First-principles data

* Ir$_3$Pd$_2$Cu (#164), at p = 3 GPa: TPSS DOS within ~0.2 eV of E$_F$ 1.332 states/eV per atom